Calculated properties

At the transition-state theory on r²SCAN+rVV10 level, MoCl5 adsorbed on a full inhibitor layer of benzenethiol (bound by PhSH → C6H5S* + ½ H2; 2.8 per nm²) on pristine TiN(100) (simulation cell cross-section 1.78 nm²) (remark: not checked against measurements; with estimated vibrations) shows a Arrhenius activation energy of molecular desorption (400 °C) of 3.05 eV, a log10 of the prefactor of molecular desorption in s⁻¹ (400 °C) of 19.3, a log10 of the rate constant of molecular desorption in s⁻¹ (250 °C) of -10.1, a log10 of the rate constant of molecular desorption in s⁻¹ (400 °C) of -3.6 and a log10 of the rate constant of molecular desorption in s⁻¹ (550 °C) of 0.6.